Computed values

Crystal & Functional & Remark & Vacancy-mediated migration barrier of substitutional Ti on Mo sites along [001], as an Ti–vacancy pair [eV] & Vacancy-mediated migration barrier of substitutional Ti on Mo sites along [1-50], as an Ti–vacancy pair [eV] & E$_{m}$^[001] (Ti interstitial/interstitialcy) [eV] & E$_{m}$^[1-50] (Ti interstitial/interstitialcy) [eV] \\
\hline
Ti diffusion along the Mo Σ13(510)[001] symmetric tilt GB (bcc) & RPBE & the same calculation in r2SCAN missed its lab check & 1.73 & 3.04 & 1.33 & 3.82 \\